We ran HSE06 ΔSCF on r²SCAN+rVV10 geometries on a surface Hf atom (bonded to 6 O, and to O of the adsorbate; 1.0 Å below the adsorbate-free surface's top heavy atom) beside the adsorbed product of the step O-H* + O-MoO2Cl* → (O)2MoO2* + HCl (earlier: MoO2Cl2 binds at O-H and loses Cl as HCl) on hydroxylated monoclinic HfO2(001) surface (7.6 bridging OH/nm²) (at a coverage of 0.95/nm²) (remark: its lab check passed, but had no case like this; the product may have lower forms; less sure for a transition metal in a compound) and found that its Hf 4f7/2 chemical shift referenced to the substrate's own Hf 4f7/2 line is -0.02 eV.